DFT results

Calculations on the reaction Ru(cymene)(chd·H)* + H2 → RuH(cymene)* + chd·H2 on methylated amorphous SiO2 (a model of SiOCH), with 2.8 Si-CH3 and 1.4 OH per nm², carrying the product of O-H* + Ru(cymene)(chd) → O-Ru(cymene)(chd·H)* (10 Pa gas pressure, 1.45 nm² cell) with transition-state theory on ωB97M-V//r²SCAN+rVV10 (remark: not checked against measurements; a higher saddle may lie on the way; a lower path may exist; one patch of a glass that a learned potential made; the slab may have a lower form) yield a log10 of the net rate per site in s⁻¹ at 150 °C, ignoring competing reactions of -5.0, a log10 of the net rate per site in s⁻¹ at 250 °C, ignoring competing reactions of -3.4, a log10 of the net rate per site in s⁻¹ at 350 °C, ignoring competing reactions of -2.2 and a log10 of the net rate per site in s⁻¹ at 450 °C, ignoring competing reactions of -1.4.